{"formula": "InTlF6", "sg": "R-3", "xc": "optB88-vdW", "remark": "doubtful: it includes the strain energy of another functional's geometry", "formation energy from the elements [eV/atom]": -2.2}
{"formula": "Pt2Te", "sg": "P63/mmc", "xc": "LDA", "calculated band gap [eV]": 0.0}
{"formula": "TiTaIrNi5", "sg": "Pmm2", "case": "-1% biaxial strain in the (010) plane", "xc": "PBEsol", "strain energy per atom [meV/atom]": 3.052, "average in-plane normal stress (+ tensile, − compressive) [GPa]": -4.125}
{"formula": "VAu5Ag2", "sg": "I4/mmm", "xc": "SevenNet-0 (machine-learned potential)", "elastic tensor component C44 [GPa]": 16.43, "ν_VRH": 0.448, "longitudinal wave speed cL in a polycrystal [km/s]": 3.031, "transverse elastic wave velocity in the polycrystal [km/s]": 0.928, "θD^el [K]": 121.0}
{"formula": "MgCd6S7", "sg": "R3m", "case": "+1.5% biaxial strain in the (0001) plane", "xc": "PET-OMat-S (machine-learned potential)", "V/N [Å³/atom]": 26}
{"formula": "Ta3Ru3Ga2", "sg": "R3m", "xc": "HSEsol", "density of electronic states g(E) within roughly 0.2 eV on either side of the Fermi level [states/eV per atom]": 0.407}
{"formula": "PdIn2SnO6", "sg": "R3", "xc": "SevenNet-l3i5 (machine-learned potential)", "min. optical phonon freq. at Γ (imag. as negative) [1/cm]": 109.8}
{"formula": "orthorhombic CsPbBr3", "sg": "Pnma", "case": "-1% biaxial strain in the (010) plane", "xc": "r²SCAN", "largest Pb–ligand distance in the first coordination shell [angstrom]": 3.227, "out-of-plane strain normal to (010) [%]": 0.858}
{"formula": "Ba2InGaO5", "sg": "Cm", "case": "+1% biaxial strain in the (001) plane, other dimensions held", "xc": "mBJ", "reciprocal of the direction-averaged inverse hole effective mass [m₀]": 3.944}
{"formula": "NiTi2S4", "sg": "C2/m", "case": "at 2 GPa", "xc": "GFN1-xTB (tight binding)", "remark": "doubtful: it relaxed to a cell whose proportions differ from the given one's by over 8%", "V/N [Å³/atom]": 16}
{"formula": "LaIr2SnSi", "sg": "I4mm", "xc": "HSE06", "density of electronic states g(E) within roughly 0.2 eV on either side of the Fermi level [states/eV per atom]": 0.266}
{"formula": "zinc monosulfide (ZnS)", "sg": "P63mc", "case": "+2.4% uniaxial strain along [11-20]", "xc": "r²SCAN", "calculated band gap [eV]": 2.6, "expt.": "unstrained ZnS (sphalerite, F-43m): band gap = 3.6 eV (at Γ)"}
{"formula": "Hf2FePtSb2", "sg": "I-42d", "case": "+1.2% biaxial strain in the (001) plane", "xc": "MACE-MPA-0 (machine-learned potential)", "V/N [Å³/atom]": 20}
{"formula": "ordered Al0.625Ga0.375N", "sg": "C222", "case": "+1.5% uniaxial strain along [100]", "xc": "PET-MAD-S 1.6 (machine-learned potential)", "strain energy per atom [meV/atom]": 2.699, "stress along the uniaxial loading direction (positive for tension) [GPa]": 6.582}
{"formula": "TaVS4", "sg": "C2/m", "xc": "r²SCAN+D3(BJ)", "V/N [Å³/atom]": 19}
{"formula": "CuSc2AlO5", "sg": "P3m1", "case": "on the lattice of CuGa2AlO5", "xc": "r²SCAN+rVV10", "mean NN distance [angstrom]": 1.955, "mean Sc-site bond distance (CN = 3) [angstrom]": 1.926}